{"formula": "SrLa3Zn4", "sg": "P4/mmm", "xc": "DFT-r2SCAN", "wavelength (dip in reflectance) [nm]": 620, "reflectance (dip in reflectance) [%]": 58}
{"formula": "SrCuSb2", "sg": "P4/nmm", "xc": "r2SCAN+rVV10", "wavelength (dip in reflectance) [nm]": 480, "reflectance (dip in reflectance) [%]": 19}
{"formula": "YPdPb", "sg": "P-62m", "xc": "DFT-r2SCAN", "wavelength (dip in reflectance) [nm]": 500, "reflectance (dip in reflectance) [%]": 44}
{"formula": "LaNiBN", "sg": "P4/nmm", "xc": "DFT-r2SCAN", "wavelength (dip in reflectance) [nm]": 690, "reflectance (dip in reflectance) [%]": 24}
{"formula": "GaHf2Te4", "sg": "C2/m", "xc": "r2SCAN+rVV10", "wavelength (dip in reflectance) [nm]": 470, "reflectance (dip in reflectance) [%]": 28}
{"formula": "AuGa", "sg": "Cmcm", "xc": "DFT-r2SCAN", "wavelength (dip in reflectance) [nm]": 660, "reflectance (dip in reflectance) [%]": 55}
{"formula": "ScNiPdAu", "sg": "I-4m2", "xc": "DFT-r2SCAN", "wavelength (dip in reflectance) [nm]": 420, "reflectance (dip in reflectance) [%]": 45}
{"formula": "Ca2AgGa3Al4", "sg": "P-4m2", "xc": "DFT-r2SCAN", "wavelength (dip in reflectance) [nm]": 740, "reflectance (dip in reflectance) [%]": 50}
{"formula": "Sc2MgSi2", "sg": "P4/mbm", "xc": "DFT-r2SCAN", "wavelength (dip in reflectance) [nm]": 410, "reflectance (dip in reflectance) [%]": 43}
{"formula": "BaCa2MgCu", "sg": "P4/mmm", "xc": "DFT-r2SCAN", "wavelength (dip in reflectance) [nm]": 400, "reflectance (dip in reflectance) [%]": 40}
{"formula": "Y7Ir2Te2", "sg": "Imm2", "xc": "DFT-r2SCAN", "wavelength (dip in reflectance) [nm]": 500, "reflectance (dip in reflectance) [%]": 35}
{"formula": "K2CdTl3", "sg": "Cm", "xc": "DFT-r2SCAN", "wavelength (dip in reflectance) [nm]": 690, "reflectance (dip in reflectance) [%]": 45}
{"formula": "ScMnAl5", "sg": "P4/mmm", "xc": "DFT-r2SCAN", "wavelength (dip in reflectance) [nm]": 560, "reflectance (dip in reflectance) [%]": 52}
{"formula": "SrCd", "sg": "Pm-3m", "xc": "DFT-r2SCAN", "wavelength (dip in reflectance) [nm]": 730, "reflectance (dip in reflectance) [%]": 51}
{"formula": "ordered Hf0.25Zr0.75Cu", "sg": "Cm", "xc": "DFT-r2SCAN", "wavelength (dip in reflectance) [nm]": 410, "reflectance (dip in reflectance) [%]": 40}
{"formula": "Y2Cu2Se", "sg": "R-3m", "xc": "DFT-r2SCAN", "wavelength (dip in reflectance) [nm]": 520, "reflectance (dip in reflectance) [%]": 17}
{"formula": "MgMnZn4", "sg": "F-43m", "xc": "DFT-r2SCAN", "wavelength (dip in reflectance) [nm]": 400, "reflectance (dip in reflectance) [%]": 60}
{"formula": "YMg11Pd", "sg": "C2/m", "xc": "DFT-r2SCAN", "wavelength (dip in reflectance) [nm]": 620, "reflectance (dip in reflectance) [%]": 69}
{"formula": "Mg2Ni2Al", "sg": "C2/c", "xc": "DFT-r2SCAN", "wavelength (dip in reflectance) [nm]": 410, "reflectance (dip in reflectance) [%]": 52}
{"formula": "ScZrNiIr", "sg": "F-43m", "xc": "DFT-r2SCAN", "wavelength (dip in reflectance) [nm]": 450, "reflectance (dip in reflectance) [%]": 36}
{"formula": "ScMgZn2", "sg": "P63/mmc", "xc": "DFT-r2SCAN", "wavelength (dip in reflectance) [nm]": 430, "reflectance (dip in reflectance) [%]": 43}
{"formula": "NiRhZn4", "sg": "C2/m", "xc": "DFT-r2SCAN", "wavelength (dip in reflectance) [nm]": 420, "reflectance (dip in reflectance) [%]": 43}
{"formula": "Fe3RhO", "sg": "Pm-3m", "xc": "DFT-r2SCAN", "wavelength (dip in reflectance) [nm]": 560, "reflectance (dip in reflectance) [%]": 51}
{"formula": "L21 TmCu2In", "xc": "DFT-r2SCAN", "wavelength (dip in reflectance) [nm]": 440, "reflectance (dip in reflectance) [%]": 40}